Calculated properties

With HSE, we obtain for alpha-ThSi2-type lanthanum disilicide (I41/amd) a density of states within about 0.4 eV of the Fermi level of 0.439 states/eV per atom.
With LAK, we obtain for NiPt3Si8 (Pm-3m) (+2.4% biaxial strain in the (110) plane) a density of states within about 0.4 eV of the Fermi level of 0.266 states/eV per atom and a mean in-plane stress, positive in tension of 4.419 GPa.
Calculations on monoclinic WMo2Al8 (C2/m) with optPBE-vdW yield a density of states within about 0.4 eV of the Fermi level of 0.195 states/eV per atom.
Calculations on trigonal In4Al2N5Sb (P3m1) with TPSS yield a density of states within about 0.4 eV of the Fermi level of 0.135 states/eV per atom.
Calculations on orthorhombic SrV2O4 (Cmcm) (same cell size and shape as CaV2O4) with r²SCAN yield a density of states within about 0.4 eV of the Fermi level of 0.455 states/eV per atom, a shear modulus (Hill average) of 138.2 GPa, a Young's modulus (Hill average) of 353.2 GPa, a Poisson's ratio (Hill average) of 0.277, a longitudinal speed of sound in a polycrystal of 8.658 km/s and a transverse speed of sound in a polycrystal of 4.805 km/s.
Calculations on rhombohedral Zn2SbTi3O8 (R-3m) (+1% (10-10) biaxial strain) with r2SCAN+SOC yield a density of states within about 0.4 eV of the Fermi level of 0.361 states/eV per atom.
Calculations on monoclinic TiSn2PtSe8 (Cm) with r2SCAN+rVV10 yield a density of states within about 0.4 eV of the Fermi level of 0.235 states/eV per atom.
With MS0, we obtain for cubic Ni4AgSe8 (F-43m) (uniaxial strain ∥ [111]: +2.4%, transverse dimensions constant) a density of states within about 0.4 eV of the Fermi level of 0.534 states/eV per atom.